First-principles data

According to HISS, W on Hf's site near the interface of monoclinic HfO2(001) on amorphous SiO2 (d = 1.1 Å from interface 2 into the monoclinic HfO$_2$ layer, site with 7 O nearest neighbours) (remark: one site in one model; shallow levels aren't counted; includes a wider rearrangement of the stack) has a thermodynamically stable charge state at E$_F$ = E$_{VBM}$ of monoclinic HfO$_2$ of 2 e and a stable q for E$_F$ = CBM of monoclinic HfO$_2$ of -3 e.